DFT results

We ran r2SCAN+rVV10 on a slab of Pca2_1 Hf0.5Zr0.5O2(111) in contact on both sides with the (111) surface of short-circuited iridium electrodes (6 cation planes thick, ordered alloy, fcc Ir strained to fit the film, abrupt single-domain model, polarization counted from cubic fluorite, with 1 O removed for each outermost cation at its top interface, polarized away from the top interface, at the interface that the polarization points toward) (remark: not checked against measurements) and found that its areal density of contacts between hafnium in the film and iridium in the electrode is 13.3 per nm², its closest Hf(film)···Ir(electrode) contact is 2.92 Å and its average Hf(film)–Ir(electrode) bond length is 3.25 Å.